Calculated properties

formula; space group; case; method; bond length N-N (at the defect) [Å]
wurtzite AlN; P6_3mc; N-Sc pair (N_i–Sc_Al), q = -1, point group Cs; HSE06 at r²SCAN's lattice; 1.466